{"compound": "InGaZnO4 in the amorphous state", "system": "reaction Ga-O + NH3 → Ga-NH2 + H-O of one molecule with one Ga-O bond, at one 2 Å bond picked for a low transition state, with the attacked Ga bonded to 5 O, and the leaving O to 2 Ga and 2 In at angles of 93°, 100° and 121° to the bond, at the transition state", "method": "r2SCAN+rVV10", "remark": "a learned potential made the glass; other bonds change too; the attacked bond doesn't fully break", "distance from the attacked Ga to the leaving O [Å]": 2.33, "distance from the attacked Ga to the molecule's N [Å]": 2.33, "distance from the molecule's N to the transferred H [Å]": 1.66, "distance from the leaving O to the transferred H [Å]": 1.00}
{"compound": "Ga2O3 in the amorphous state", "system": "reaction Ga-O + H2 → Ga-H + H-O of one molecule with one Ga-O bond, reactant complex, one representative bond of original length 1.87 Å between the attacked Ga (bound to 4 O) and the leaving O (bound to 3 Ga, at 111° and 121° to the bond)", "method": "r2SCAN+rVV10", "remark": "a learned potential made the glass; other bonds change too", "distance from the attacked Ga to the leaving O [Å]": 1.89, "distance from the attacked Ga to the molecule's attacking H [Å]": 2.80, "distance from the molecule's attacking H to the transferred H [Å]": 0.75, "distance from the leaving O to the transferred H [Å]": 2.43}